Computed values

Compound & System & Functional & Remark & Result \\
\hline
amorphous HfO$_2$ with 6.7 OH per 100 Å² of surface & H2O adsorbed on a full inhibitor layer of benzotriazole (bound by benzotriazole + OH* → C6H4N3* + H2O; 4.2 per nm²), 1.19 nm² of surface per supercell & transition-state theory on r2SCAN+rVV10 & this method missed its lab check on layers' densities and losses; one patch of a glass that a learned potential made & Arrhenius activation energy of molecular desorption (250 °C) 0.99 eV; log10 of the prefactor of molecular desorption in s⁻¹ (250 °C) 16.6; log10 of the rate constant of molecular desorption in s⁻¹ (150 °C) 4.8; log10 of the rate constant of molecular desorption in s⁻¹ (250 °C) 7.0; log10 of the rate constant of molecular desorption in s⁻¹ (350 °C) 8.6; log10 of the rate constant of molecular desorption in s⁻¹ (450 °C) 9.6 \\
clean W(110) surface & TaCl5 adsorbed on a full inhibitor layer of aniline (bound by aniline → C6H6N* + ½ H2; 2.7 per nm²), 1.48 nm² of surface per supercell & transition-state theory on r2SCAN+rVV10 & not checked against measurements; with estimated vibrations & Arrhenius activation energy of molecular desorption (400 °C) 1.17 eV; log10 of the prefactor of molecular desorption in s⁻¹ (400 °C) 17.8; log10 of the rate constant of molecular desorption in s⁻¹ (250 °C) 6.5; log10 of the rate constant of molecular desorption in s⁻¹ (400 °C) 9.1; log10 of the rate constant of molecular desorption in s⁻¹ (550 °C) 10.6 \\